DFT results

At the r²SCAN+rVV10 level, HgTl6 (R-3) shows a formation energy from the elements of 0.01 eV atom⁻¹.
According to r2SCAN meta-GGA, the NaZnAs (100) surface (P4/nmm) has a non-dissociative H2 adsorption energy with the r2SCAN functional of -0.07 eV.
At the HSE06 (on a learned potential's structures, which DFT didn't relax again where its forces were small, with any size correction from that potential's own relaxations, and in HSE06's lattice) level, Mg2VO3 (P-3m1) shows a HSE06 hybrid-functional diffusion barrier of oxygen vacancies along the easiest route of 3.46 eV.
At the r2SCAN meta-GGA level, BaGe2P2 (P42mc) shows a calculated band-gap energy of 0.87 eV.